DFT results

monoclinic ZrSnSSe3 (space group Cm, #8), substitutional Ta impurity at the Zr site (site 2 of 2), 1 in 6; PBE+D3(BJ); substitution energy: 1.82 eV
trigonal indium arsenide (space group P3m1, #156), neutral antisite As on the In sublattice, 36-atom cell; LDA; calculated gap between filled and empty levels: 0.000 eV
rhombohedral Sc5Al2N7 (space group R-3m, #166); PBE; calculated gap between filled and empty levels: 0.137 eV
orthorhombic PdNiSi2 (space group Pmn21, #31), (100)-oriented surface, 8.5 Å film; r2SCAN; density of states within about 0.2 eV of the Fermi level: 0.375 states/eV per atom
orthorhombic CoWP (space group Pnma, #62), substitutional Ni impurity at the Co site, 1 in 8; PBE; density of states within about 0.4 eV of the Fermi level: 0.638 states/eV per atom
ZrSn2GeSi2N8 (space group Pm); AM05 (remark: doubtful: it includes the strain energy of another functional's geometry); energy of mixing from Sn3GeSi2N8 and Zr3GeSi2N8 in the Pm structure: -7.068 meV/atom
C40 niobium disilicide (space group P6222, #180); PBEsol; density of states within about 0.2 eV of the Fermi level: 0.390 states/eV per atom
monoclinic InGa2Al2As5 (space group Cm, #8); PET-MAD-S 1.6 (machine-learned potential); volume: 23.9 Å³ per atom
InGaAl2P4 (space group R3m), Pb substituting for Al (site 1 of 2), 1 in 8; PBEsol; substitution energy: 2.41 eV
tetragonal Ca2TiRuO6 (space group P4/mmm, #123); PBEsol; formation energy: -2.53 eV per atom
In2Ga6Se5S3 (space group P3m1), Cd substituting for Ga (site 2 of 6), 16.7% Cd; LDA (remark: doubtful); net spin moment of the cell: 0.020 μB; largest spin moment on one atom: 0.009 μB
orthorhombic MnNiP (space group Pnma, #62); LDA; density of states within about 0.4 eV of the Fermi level: 0.627 states/eV per atom; spin polarisation near the Fermi level: -46.71 %; largest spin moment on one atom: 2.127 μB
monoclinic InGaSTe (space group C2, #5); PBE; hole mass (harmonic mean over directions): 0.422 m_e
tetragonal tungsten trioxide (space group P4/nmm, #129), neutral O-site vacancy (next to 1 W), 32-atom cell, W-rich; PBE; formation energy: 0.94 eV
monoclinic Zr3TiSi4 (space group Pm, #6); LDA; density of states within about 0.4 eV of the Fermi level: 0.358 states/eV per atom
GeSi2C2Sn (space group P3m1), neutral C vacancy (next to 3 Si and 1 Sn), 24-atom cell; PBEsol; density of states within about 0.4 eV of the Fermi level: 0.201 states/eV per atom